Calculated properties

formula; system; theory; remark; initial-state Zn 1s binding energy relative to the average for zinc in the defect-free film [eV]; Zn 1s binding energy shift without final-state effects, relative to the same atom in the absence of the defect [eV]
a-Ga-Zn-O (cation ratio Ga:Zn = 5:1); "Zn atom (bonded to 4 O and 1 H; to 6 O without the defect; 2.23 Å from the defect) at an O vacancy holding one H (charge -1; as H on metal; the missing O was bonded to 3 Ga and 1 Zn; nearest metals Ga at 1.6 Å, Ga at 1.7 Å, Ga at 2.3 Å, Zn at 2.6 Å and Ga at 3.4 Å)"; r²SCAN; "not checked against measurements; a learned potential made the glass; metals trap two of the electrons; without the cell's charged background, about 0.2 eV higher per unit of positive charge; with the core hole its sign may differ"; 0.21; 0.22
a-In–Ga–Zn–O with cation ratio In:Ga:Zn = 5:1:3; "Zn atom (bonded to 4 O; 3.93 Å from the defect) at an O vacancy (charge 0; the missing O was bonded to 1 In, 1 Ga and 1 Zn; nearest metals Ga at 1.4 Å, Zn at 1.6 Å, In at 2.1 Å, Zn at 3.3 Å and Zn at 3.4 Å)"; r²SCAN; "not checked against measurements; a learned potential made the glass; with the core hole its sign may differ"; 0.13; 0.01
a-Ga-Zn-O (cation ratio Ga:Zn = 1:5); "Zn atom (bonded to 4 O; 3.42 Å from the defect) at interstitial H (charge -1; as H on metal; nearest metals Zn at 1.5 Å, Zn at 2.0 Å, Zn at 2.7 Å, Zn at 2.8 Å and Zn at 3.0 Å)"; r²SCAN; "not checked against measurements; a learned potential made the glass; usually not the lowest form at this charge; without the cell's charged background, about 0.2 eV higher per unit of positive charge; with the core hole its sign may differ"; 0.01; -0.25
a-InGaZnO4 at a low density of 5.24 g/cm³; "Zn atom (with a share of the trapped electrons; neighbours O at 2.01, 2.02 and 2.03 Å; nearest metal Zn at 2.56 Å; 1.86 Å from the defect) at an O vacancy with one H 3.7 Å away (charge -1; as H on metal; the missing O was bonded to 1 In and 2 Zn; the metals nearest to the vacant site are In at 1.7 Å, Zn at 1.8 Å, Zn at 1.9 Å, Zn at 2.5 Å and Zn at 3.2 Å)"; r²SCAN; "not checked against measurements; a learned potential made the glass; metals trap two of the electrons, and in HSE06 such forms are almost never as stable as charge +1; without the cell's charged background, about 0.2 eV higher per unit of positive charge; with the core hole its sign may differ"; 0.80; 0.86